Calculations on gaseous ScCl (name: scandium monochloride) with ωB97M-V//ωB97X-D3(BJ) yield a proportion of Sc 4s character in the extra electron's orbital in the optimised anion structure of 79 %, a fraction of the relaxed anion's excess-electron orbital outside the occupied free-atom shells of 15 % and an RMS radius of the excess-electron orbital in the relaxed anion of 2.6 Å.